YbIr in Pm-3m; r2SCAN; Yb magnetic moment 0.63 Bohr magnetons
C2H7CmO8S in P-1; r2SCAN+rVV10; Cm local moment m_Cm 6.50 Bohr magnetons
OsMnCuO6 in No. 163; r2SCAN+U; Cu magnetic moment -0.53 Bohr magnetons; Mn magnetic moment 2.74 Bohr magnetons; Os magnetic moment 0.77 Bohr magnetons
CrNa2SbTe4 in No. 10; r2SCAN+rVV10; Cr magnetic moment 3.25 Bohr magnetons
TlYCrBr6 in C2; r2SCAN+U+rVV10; Cr magnetic moment 3.58 Bohr magnetons
CuRhFe in No. 107; r2SCAN; Fe magnetic moment 3.30 Bohr magnetons; Rh magnetic moment 0.79 Bohr magnetons; Cu magnetic moment 0.08 Bohr magnetons
Ti2FeRh in Fm-3m; r2SCAN; Ti magnetic moment -0.44 Bohr magnetons; Fe magnetic moment 1.89 Bohr magnetons; Rh magnetic moment 0.28 Bohr magnetons
Pt3Fe3V2 in No. 47; r2SCAN; V magnetic moment -2.01 Bohr magnetons
Ce2Rb5Br12 in No. 12; r2SCAN+U; Ce magnetic moment 0.64 Bohr magnetons
ZrCuF6 in No. 139; r2SCAN; Cu magnetic moment 0.82 Bohr magnetons
VHfCa2O6 in No. 14; r2SCAN+U; V magnetic moment 0.80 Bohr magnetons
CuRh5Ni6 in No. 65; r2SCAN; Cu magnetic moment 0.09 Bohr magnetons
FeCoS4 in No. 10; r2SCAN; Co magnetic moment 1.09 Bohr magnetons; Fe magnetic moment -0.08 Bohr magnetons
Ba4Ir in I41/amd; r2SCAN; Ir magnetic moment 0.04 Bohr magnetons
Ti3NiS6 in No. 163; r2SCAN; Ni magnetic moment 0.94 Bohr magnetons; S magnetic moment 0.05 Bohr magnetons
ZnSc4C2Sb in No. 187; r2SCAN; Zn magnetic moment 0.18 Bohr magnetons